Calculated properties

Formula & Space group & Case & Functional & Remark & Result \\
\hline
diamond cubic Si & Fd-3m & Zn on Si's site next to a vacancy of Si, net spin 1 μB at charge -1 and 2 μB at charge -2, in a metastable form at charge -2 & DFT (r2SCAN) & it has rearranged away from the named sites; the spin is unsure; the carrier changes its orbital on the way; one charge would lose its carrier to a band; such barriers missed their lab check, and real ones can be far lower & Marcus-theory energy barrier to electron capture, initial charge -1 0.06 eV \\
a-SiO$_{2}$ (4.1 OH/nm²) & - & reaction O-H* + Ru(EtCp)2 → O-Ru(EtCp)* + EtCpH (Ru(EtCp)2 = bis(ethylcyclopentadienyl)ruthenium) at a full inhibitor layer of trimethoxy(propyl)silane (bound by Si(nPr)(OMe)3 + H* → SiC5H13O2* + CH4O; 2.8 per nm²), 1.45 nm² cell, gas at 10 Pa & transition-state theory on HSE06-D3(BJ)//r2SCAN+rVV10 & not checked against measurements; from a constrained structure, not a true saddle; one patch of a glass that a learned potential made; the final products' energy is unknown; the slab has a lower form; with estimated vibrations & base-10 logarithm of the per-site net rate in s⁻¹ at 150 °C, assuming no competing reactions -80.8; base-10 logarithm of the per-site net rate in s⁻¹ at 250 °C, assuming no competing reactions -66.0; base-10 logarithm of the per-site net rate in s⁻¹ at 350 °C, assuming no competing reactions -55.9 \\
Sc/F co-substituted polar orthorhombic HfO$_{2}$, Sc at 12.5% of the cation sublattice and F at 6.25% of the anion sublattice & - & stress-free, one quasi-random Hf28Sc4O60F4 cell, uniform polarization reversal through the tetragonal structure & DFT (r2SCAN) & not checked against measurements; the tetragonal structure is distorted & transition-state energy for polarization switching, relative to the initial polar state 85.4 meV per formula unit; energy of the polarization-reversed state with respect to the starting state, for a fixed dopant arrangement 4.7 meV per formula unit; spontaneous polarisation along c, taken as half the switched charge 47.8 μC/cm2 \\
gas-phase reaction Hf(CH3)2Cp2 + SiH(NH2)3 → HfH(CH3)Cp2 + Si(CH3)(NH2)3 & - & second reactant: a molecular model of a hydride on nitride; surface modeled: silicon nitride & ωB97M-V//ωB97X-D3(BJ) & not checked against measurements & Δ$_{r}$H(298 K) -19.8 kJ/mol; ΔG$_{r}$ at 1 bar and 100 °C -24.0 kJ/mol; ΔG$_{r}$ at 1 bar and 200 °C -25.0 kJ/mol; ΔG$_{r}$ at 1 bar and 300 °C -25.9 kJ/mol; ΔG$_{r}$ at 1 bar and 400 °C -26.9 kJ/mol \\
amorphous InGaZnO4 & - & Ga atom (bonded to 4 O; 2.76 Å from the defect) at an O vacancy holding two H (charge 0; as two H on metals; the missing O was bonded to 3 In and 1 Zn; nearest metals Zn at 1.9 Å, In at 2.2 Å, In at 2.2 Å, In at 2.3 Å and Zn at 3.0 Å) & LAK on r2SCAN geometries & such values missed their lab check; a learned potential made the glass & ⁷¹Ga QCC (C_Q) -18.4 MHz \\
cristobalite-like germanium diselenide & #122 & F at the Se position (FSe) & hybrid DFT (HSE06) & a charge may not be stable; the host's gap may be too narrow; this method missed its lab check & E(+1/0) - E$_{VBM}$ 1.02 eV; E$_{CBM}$ - E(+1/0) 1.47 eV; E(0/-1) - E$_{VBM}$ 1.25 eV; E$_{CBM}$ - E(0/-1) 1.23 eV \\
amorphous InZnO_x (In/Zn = 1/3) & - & O atom (bonded to 4 Zn; 3.24 Å from the defect) at an O vacancy holding one H (charge +1; as H on metal; the missing O was bonded to 2 In and 1 Zn; nearest metals Zn at 1.8 Å, In at 2.1 Å, Zn at 2.7 Å, In at 2.7 Å and Zn at 2.9 Å) & DFT (r2SCAN) & not checked against measurements; a learned potential made the glass; includes a lasting rearrangement of the glass; without the cell's charged background, about 0.2 eV higher per unit of positive charge; with the core hole its sign may differ & ΔE$_{B}$(O 1s, initial state) with respect to the pristine-film O average 0.58 eV; initial-state ΔBE(O 1s) vs. the same atom without the defect 0.16 eV \\
4H-silicon carbide & - & Mo at the C position (MoC), 4H polytype, hexagonal (h) C site, charge +2, Mo relaxed off the site, like an interstitial beside a vacancy & PBEsol (partly with r2SCAN force constants) + T-matrix & not checked against measurements; the defect's scattering is probably a little low; a weak resonance can come from the cell's size; from a small supercell, whose images affect the defect strongly & ν$_{res}$ for phonon scattering 3.0 THz \\